Computed values

HSE12s+SOC predicts that a sheet of Sb2AsSe2 (C2/m) (2 layers) has a valence band maximum below the vacuum level of 4.6 eV.